Calculated properties

PBE gives Sc4InN5 (space group I4/mmm) an a-axis length of 3.214 angstrom, a c lattice constant of 22.87 angstrom, a ρ_calc of 5.126 g/cm^3 and a ⟨d_NN⟩ of 2.239 angstrom.
PBEsol predicts that Ga5P2As2Sb (space group I-4m2) (+2.4% biaxial strain in the (001) plane) has an a-axis length of 4.104 angstrom, a c lattice constant of 27.60 angstrom, a ρ_calc of 4.873 g/cm^3, a ⟨d_NN⟩ of 2.457 angstrom, a shortest bond length from As to its first coordination sphere of 2.473 angstrom and a longest As bond length in the first coordination shell of 2.473 angstrom.
PBE gives InGaTe₂ (space group I222) an a-axis length of 7.007 angstrom, a unit-cell edge length b of 8.398 angstrom, a c lattice constant of 8.496 angstrom, a ρ_calc of 5.843 g/cm^3, a ⟨d_NN⟩ of 2.910 angstrom and a shortest bond length from Te to its first coordination sphere of 2.691 angstrom.
PBE predicts that chalcopyrite beryllium silicon nitride (at a pressure of 2.5 GPa) has an a-axis length of 4.058 angstrom, a c lattice constant of 8.141 angstrom, a ρ_calc of 3.226 g/cm^3, a ⟨d_NN⟩ of 1.755 angstrom and an average of the 4 shortest interatomic distances from the Be site of 1.768 angstrom. In experiments on BeSiN2 (wurtzite, P63mc) at ambient pressure, the density is 3.24 g/cm³ (X-ray density).
PBEsol gives Fe₅Co₄Ni (space group R-3m) ((0001) plane strained biaxially by +2.25%) an a-axis length of 4.047 angstrom, a c lattice constant of 23.93 angstrom, a ρ_calc of 8.419 g/cm^3, a ⟨d_NN⟩ of 2.386 angstrom, a shortest bond length from Ni to its first coordination sphere of 2.407 angstrom and a longest Ni bond length in the first coordination shell of 2.475 angstrom.
rev-vdW-DF2 gives CdGeO₂ (space group Pnma) an a-axis length of 6.765 angstrom, a unit-cell edge length b of 4.639 angstrom, a c lattice constant of 7.723 angstrom, a ρ_calc of 5.949 g/cm^3 and a ⟨d_NN⟩ of 1.961 angstrom.
PBEsol gives LiMnSeTe (space group Cm) an a-axis length of 7.765 angstrom, a unit-cell edge length b of 3.308 angstrom, a c lattice constant of 8.127 angstrom, a ρ_calc of 4.630 g/cm^3, a ⟨d_NN⟩ of 2.506 angstrom and a lattice parameter β (conventional cell) of 112.7 deg.
r²SCAN+D3(BJ) gives MgSn₅O₆ (space group Cm) (at a pressure of 9 GPa) an a-axis length of 9.977 angstrom, a unit-cell edge length b of 5.236 angstrom, a c lattice constant of 6.775 angstrom, a ρ_calc of 6.769 g/cm^3, a ⟨d_NN⟩ of 2.080 angstrom and a shortest bond length from O to its first coordination sphere of 1.974 angstrom.
PBE gives Ba2TiTaO6 (space group P4/mmm) (-1% biaxial strain in the (001) plane) an a-axis length of 4.038 angstrom, a c lattice constant of 8.240 angstrom, a ρ_calc of 7.407 g/cm^3, a ⟨d_NN⟩ of 2.178 angstrom, a shortest bond length from Ta to its first coordination sphere of 2.019 angstrom and a longest Ta bond length in the first coordination shell of 2.027 angstrom.
r²SCAN gives Zn₄S₃Te (space group Cm) ((001) plane strained biaxially by -2%) an a-axis length of 14.31 angstrom, a unit-cell edge length b of 3.866 angstrom, a c lattice constant of 6.850 angstrom, a ρ_calc of 4.755 g/cm^3, a ⟨d_NN⟩ of 2.357 angstrom and a shortest bond length from Zn to its first coordination sphere of 2.308 angstrom.
PBE predicts that alpha-nickel monosulfide (space group P6₃/mmc) has an a-axis length of 3.451 angstrom, a c lattice constant of 5.191 angstrom, a ρ_calc of 5.631 g/cm^3, a ⟨d_NN⟩ of 2.378 angstrom, a shortest bond length from S to its first coordination sphere of 2.378 angstrom and a longest S bond length in the first coordination shell of 2.378 angstrom. Experimentally, NiS (P63/mmc) has a = 9.616 Å (hexagonal) and a density of 5.5 g/cm³ (NiAs type).
PBE predicts that V₅P₄Br₄ (space group Cm) ((001) plane strained biaxially by +1%) has an a-axis length of 12.14 angstrom, a unit-cell edge length b of 6.820 angstrom, a c lattice constant of 8.458 angstrom, a ρ_calc of 4.658 g/cm^3, a ⟨d_NN⟩ of 2.399 angstrom and a shortest bond length from P to its first coordination sphere of 2.265 angstrom.
PBEsol gives 2H-BaMnO3 (space group P63/mmc) (+0.75% biaxial strain in the (0001) plane) an a-axis length of 5.705 angstrom, a c lattice constant of 4.864 angstrom, a ρ_calc of 5.821 g/cm^3, a ⟨d_NN⟩ of 2.099 angstrom, a shortest bond length from Mn to its first coordination sphere of 1.909 angstrom and a longest Mn bond length in the first coordination shell of 1.909 angstrom. As measured, unstrained BaMnO3 (hexagonal, P63/mmc) has a = 5.694, c = 4.806 Å. As measured, unstrained BaMnO3 (β, hexagonal, P63/mmc) has a density of 6.07 g/cm³ (pycnometry).
PBE predicts that hexagonal vanadium disilicide (-1.5% [11-20] uniaxial strain) has an a-axis length of 4.557 angstrom, a c lattice constant of 6.377 angstrom, a ρ_calc of 4.692 g/cm^3, a ⟨d_NN⟩ of 2.488 angstrom, a shortest bond length from V to its first coordination sphere of 2.503 angstrom and a longest V bond length in the first coordination shell of 2.677 angstrom. In experiments on unstrained VSi2 (hexagonal, P6222), a = 4.572 Å and the density is 4.7 g/cm³.
PBE gives La₂NiSnO₆ (space group P2₁/c) (moments aligned ferromagnetically) an a-axis length of 5.655 angstrom, a unit-cell edge length b of 5.821 angstrom, a c lattice constant of 9.808 angstrom, a ρ_calc of 6.896 g/cm^3, a ⟨d_NN⟩ of 2.156 angstrom and a lattice parameter β (conventional cell) of 124.7 deg.
PBE+U predicts that RbLaMnO3 (space group C2/m) has an a-axis length of 13.99 angstrom, a unit-cell edge length b of 4.065 angstrom, a c lattice constant of 7.750 angstrom and a lattice parameter β (conventional cell) of 104.3 deg.
rev-vdW-DF2 predicts that WO₂F₂ (tungsten difluoride dioxide) (space group Pmc2₁) ((100) plane strained biaxially by -1%) has an a-axis length of 6.546 angstrom, a unit-cell edge length b of 3.847 angstrom, a c lattice constant of 7.626 angstrom, a ρ_calc of 4.389 g/cm^3, a ⟨d_NN⟩ of 1.822 angstrom and a shortest bond length from W to its first coordination sphere of 1.780 angstrom.
r²SCAN gives K₂ClBr (space group R-3m) ((0001) plane strained biaxially by +0.5%) an a-axis length of 4.580 angstrom, a c lattice constant of 22.23 angstrom, a ρ_calc of 2.388 g/cm^3, a ⟨d_NN⟩ of 3.204 angstrom, a shortest bond length from K to its first coordination sphere of 3.178 angstrom and a longest K bond length in the first coordination shell of 3.281 angstrom.
PBEsol gives HfZr₂N₃ (space group Cmcm) an a-axis length of 4.534 angstrom, a unit-cell edge length b of 13.60 angstrom, a c lattice constant of 4.535 angstrom, a ρ_calc of 9.572 g/cm^3, a ⟨d_NN⟩ of 2.248 angstrom and a shortest bond length from N to its first coordination sphere of 2.223 angstrom.
LDA predicts that Fe3Co3Si2 (space group R3m) (-1% biaxial strain in the (0001) plane) has an a-axis length of 3.841 angstrom, a c lattice constant of 19.15 angstrom, a ρ_calc of 8.155 g/cm^3, a ⟨d_NN⟩ of 2.347 angstrom, a shortest bond length from Co to its first coordination sphere of 2.341 angstrom and a longest Co bond length in the first coordination shell of 2.416 angstrom.
PBEsol predicts that Cu₆TaVSe₈ (space group P-4m2) ((001) plane strained biaxially by -1%) has an a-axis length of 7.783 angstrom, a c lattice constant of 5.586 angstrom, a ρ_calc of 6.110 g/cm^3, a ⟨d_NN⟩ of 2.384 angstrom, a shortest bond length from Cu to its first coordination sphere of 2.367 angstrom and a longest Cu bond length in the first coordination shell of 2.423 angstrom.
r²SCAN gives GeSb₂Se₂Te₂ (space group I-4m2) an a-axis length of 5.931 angstrom, a c lattice constant of 11.33 angstrom, a ρ_calc of 6.077 g/cm^3, a ⟨d_NN⟩ of 2.883 angstrom, a shortest bond length from Se to its first coordination sphere of 2.802 angstrom and a longest Se bond length in the first coordination shell of 2.966 angstrom.
PBE gives ZnLa₂P₂Te (space group P-6m2) ((0001) plane strained biaxially by -0.75%) an a-axis length of 4.561 angstrom, a c lattice constant of 11.11 angstrom, a ρ_calc of 4.421 g/cm^3, a ⟨d_NN⟩ of 2.635 angstrom, a shortest bond length from P to its first coordination sphere of 2.213 angstrom and a longest P bond length in the first coordination shell of 2.213 angstrom.
PBEsol predicts that In5GaP6 (space group P-4m2) has an a-axis length of 4.099 angstrom, a c lattice constant of 17.43 angstrom, a ρ_calc of 4.704 g/cm^3, a ⟨d_NN⟩ of 2.502 angstrom, a shortest bond length from Ga to its first coordination sphere of 2.409 angstrom and a longest Ga bond length in the first coordination shell of 2.409 angstrom.
PBE+D3(BJ) predicts that Hg₆PAs (space group P-6m2) (at a pressure of 0.5 GPa) has an a-axis length of 5.977 angstrom, a c lattice constant of 5.698 angstrom, a ρ_calc of 12.34 g/cm^3, a ⟨d_NN⟩ of 2.968 angstrom, a shortest bond length from As to its first coordination sphere of 2.988 angstrom and a longest As bond length in the first coordination shell of 3.325 angstrom.
PBE predicts that Al₃As₂Sb (space group P3m1) has an a-axis length of 4.171 angstrom, a c lattice constant of 10.24 angstrom, a ρ_calc of 3.796 g/cm^3 and a ⟨d_NN⟩ of 2.516 angstrom.
PBEsol predicts that alpha-Al2O3 (space group R-3c) has an a-axis length of 4.775 angstrom, a c lattice constant of 13.01 angstrom, a ρ_calc of 3.954 g/cm^3, a ⟨d_NN⟩ of 1.862 angstrom, a shortest bond length from O to its first coordination sphere of 1.862 angstrom and a longest O bond length in the first coordination shell of 1.974 angstrom. As measured, Al2O3 (R-3c) has a = 4.763, c = 13.003 Å (hexagonal, single crystal) and a density of 3.96 g/cm³ (ceramic, sintered).
PBEsol gives Sc₆GaN₇ (space group Immm) ((001) plane strained biaxially by +0.5%) an a-axis length of 3.158 angstrom, a unit-cell edge length b of 4.489 angstrom, a c lattice constant of 21.84 angstrom, a ρ_calc of 4.694 g/cm^3, a ⟨d_NN⟩ of 2.211 angstrom and a shortest bond length from Ga to its first coordination sphere of 2.176 angstrom.
PBEsol gives Mg3InGaO6 (space group R3m) an a-axis length of 3.327 angstrom, a c lattice constant of 40.64 angstrom, a ρ_calc of 4.520 g/cm^3, a ⟨d_NN⟩ of 1.973 angstrom, a shortest bond length from O to its first coordination sphere of 1.921 angstrom and a longest O bond length in the first coordination shell of 2.198 angstrom.
PBEsol predicts that hcp cobalt (space group P6₃/mmc) has an a-axis length of 2.454 angstrom, a c lattice constant of 3.963 angstrom, a ρ_calc of 9.470 g/cm^3 and a ⟨d_NN⟩ of 2.436 angstrom. In the lab, Co (P63/mmc) shows a = 2.5, c = 4.1 Å (hexagonal) and a density of 8.9 g/cm³ (α, hcp, 293 K).
PBE gives MgZnSe₂ (space group P3m1) (-0.5% [1-100] uniaxial strain) an a-axis length of 4.133 angstrom, a c lattice constant of 6.794 angstrom, a ρ_calc of 4.076 g/cm^3, a ⟨d_NN⟩ of 2.511 angstrom, a shortest bond length from Se to its first coordination sphere of 2.485 angstrom and a longest Se bond length in the first coordination shell of 2.608 angstrom.
PBE predicts that HgZnS2 (space group P3m1) (-2% uniaxial strain along [11-20]) has an a-axis length of 4.029 angstrom, a c lattice constant of 20.16 angstrom, a ρ_calc of 5.888 g/cm^3, a ⟨d_NN⟩ of 2.437 angstrom, a shortest bond length from S to its first coordination sphere of 2.346 angstrom and a longest S bond length in the first coordination shell of 2.560 angstrom.